Simulation summary

crystal, symmetry, theory, enthalpy of formation [eV per atom]
Ba1 Ni1 O3, P63mc, DFT-PBE, -1.69